First-principles data

We ran r²SCAN+D3(BJ) on Sc2Sb2S3Te3 [P2/m] and found that its volume is 27.1 Å³ per atom.
We ran SevenNet-0 (machine-learned potential) on cubic Mn3Ga [Pm-3m, #221] and found that its heat of formation is 0.03 eV/atom.
When CH3GeNO [Pnma] is calculated with DD-r²SCANH, the calculated E_g (direct) is 8.816 eV.
When tetragonal Ca4Bi2O [I4/mmm, #139] (+3.6% [001]/[100] shear strain) is calculated with HSE06, the calculated band gap E_g is 1.41 eV.
When tetragonal TaPd [P4/mmm, #123] is calculated with SevenNet-l3i5 (machine-learned potential), the arithmetic mean of the Voigt and Reuss shear moduli is 45.21 GPa, the aggregate Young's modulus Y (VRH) is 126.4 GPa, the single-crystal elastic constant C11 is 248.4 GPa, the single-crystal elastic constant C12 is 170.4 GPa, the single-crystal elastic constant C13 is 185.4 GPa and the single-crystal elastic constant C33 is 283.6 GPa.
When orthorhombic CsMg2Pb2As3 [Pmmm, #47] is calculated with PBEsol, the volume is 30.4 Å³ per atom.
We ran r²SCAN on orthorhombic Ta3N5 [Cmcm, #63] (+1% isotropic strain within the (100) plane) and found that its E_strained − E_unstrained is 2.797 meV/atom and its ⟨σ_∥⟩ (tension positive) is 3.645 GPa.
We ran PBEsol on Co8Pt [I4/mmm] (+0.5% uniaxial strain along [110]) and found that its net magnetic moment μ is 1.50 μ_B/atom.